{"formula": "HfMoPb2S4", "sg": "P-6m2, #187", "case": "+1.5% uniaxial strain along [1-100]", "xc": "rev-vdW-DF2", "lattice constant a [Å]": 3.417, "lattice constant c [Å]": 18.11, "density [g/cm³]": 7.479, "mean distance to the nearest neighbour [Å]": 2.567, "shortest distance from Hf to its first shell of neighbours [Å]": 2.533, "longest distance from Hf to its first shell of neighbours [Å]": 2.541}
{"formula": "IrNi7Si8", "sg": "Cm, #8", "case": "at 2 GPa", "xc": "DFT (PBE)", "density of states within about 0.4 eV of the Fermi level [states/eV per atom]": 0.263}
{"formula": "GeSi2O6", "sg": "C222, #21", "case": "+2% biaxial strain in the (100) plane, other dimensions held", "xc": "HSE06@PBE", "theoretical band gap [eV]": 6.0}
{"formula": "ordered Hf0.5Ti0.5NbO4", "sg": "Pm, #6", "case": "at 8 GPa", "xc": "DFT (PBEsol)", "volume [Å³ per atom]": 11}
{"formula": "perovskite-type Mn4C", "sg": "Pm-3m", "case": "-2% biaxial strain in the (111) plane", "xc": "DFT (PBE)", "remark": "doubtful", "net magnetic moment [μB per atom]": 0.0}
{"formula": "ZrSi2O6", "sg": "C222, #21", "case": "-1.2% biaxial strain in the (001) plane", "xc": "DFT (PBEsol)", "remark": "doubtful", "hole mass (harmonic mean over directions) [m_e]": 1.932}
{"formula": "CdZnSSe", "sg": "P3m1", "xc": "DFT (PBE)", "lowest optical phonon at the zone centre (negative if imaginary) [cm⁻¹]": 45.49}
{"formula": "ordered W0.75Mo0.25SeTe", "sg": "Pmm2, #25", "case": "+3% biaxial strain in the (010) plane", "xc": "PBE+D3(BJ)", "lattice constant a [Å]": 3.496, "lattice constant b [Å]": 13.21, "lattice constant c [Å]": 6.040, "density [g/cm³]": 8.772, "mean distance to the nearest neighbour [Å]": 2.612, "shortest distance from Mo to its first shell of neighbours [Å]": 2.567}